Calculated properties

cubic ordered In₀.₂₅Al₀.₇₅As (space group P4̄3m); HSE06 with spin-orbit coupling where it matters, at 300 K; hole density-of-states effective mass (HSE06) 0.99 m_e
tetragonal ordered MgSn₀.₅Ge₀.₅P₂ (space group I4̄); HSE06 with spin-orbit coupling where it matters, at 300 K; hole density-of-states effective mass (HSE06) 0.63 m_e